According to r²SCAN, C54 TiSi2 with Sn substituted on Ti sites at the (131) twin boundary (lowest-energy site, 1 solute per 0.73 nm², a < b < c setting) has a shortest Sn-Si distance from the solute of 2.64 Å, a shortest Sn-Ti distance from the solute of 2.96 Å, a Bader partial charge of the Sn impurity atom of 0.16 e and a Voronoi volume VV of solute Sn of 16.4 Å³.